crystal & symmetry & case & method & remark & result \\
\hline
Ba$_2$Ag$_4$Bi$_3$Sb & P$\bar{4}$m2, #115 & - & MS-PBEl & - & density of electronic states g(E) within roughly 0.4 eV on either side of the Fermi level 0.365 states/eV per atom \\
Sc$_2$Ag$_3$ & I4/mmm, #139 & neutral nitrogen interstitial, supercell of 25 atoms & LDA & - & density of electronic states g(E) within roughly 0.4 eV on either side of the Fermi level 0.671 states/eV per atom \\
SrMg$_2$Rh & R3m, #160 & substitutional zinc impurity at the magnesium site (site 1 of 2), 1-in-16 replacement & r²SCAN+SOC & - & density of electronic states g(E) within roughly 0.4 eV on either side of the Fermi level 0.470 states/eV per atom \\
Nb$_5$Se$_4$ & I4/m, #87 & substitutional tin impurity at the niobium site (12-fold site), 1-in-15 replacement & r²SCAN & - & density of electronic states g(E) within roughly 0.4 eV on either side of the Fermi level 0.558 states/eV per atom \\
Ba$_6$RuOsN$_6$O & R3, #146 & - & LDA & - & density of electronic states g(E) within roughly 0.4 eV on either side of the Fermi level 0.702 states/eV per atom; maximum local spin moment 0.001 μB \\
Cu3Au-type Pt$_3$In & - & - & AM05 & - & density of electronic states g(E) within roughly 0.4 eV on either side of the Fermi level 0.686 states/eV per atom \\
MnSnIn$_4$S$_8$ & R3m, #160 & neutral tin-on-sulfur antisite (next to 3 In and 1 Sn), supercell of 28 atoms & LDA & not the ground state & density of electronic states g(E) within roughly 0.4 eV on either side of the Fermi level 0.317 states/eV per atom; near-E$_F$ spin polarization -13.99 %; net μ$_{spin}$ per cell 5.709 μB; maximum local spin moment 3.725 μB \\
ordered NbWS$_{3.5}$Te$_{0.5}$ & P3m1, #156 & - & LDA & - & density of electronic states g(E) within roughly 0.4 eV on either side of the Fermi level 0.437 states/eV per atom \\